When the B interstitial in diamond (C) (charge +1, Cs but nearly C2v symmetry) is calculated with RPBE at r2SCAN's lattice (remark: the structure may be metastable in r2SCAN), the defect bond length d_B-C (shortest) is 1.328 Å.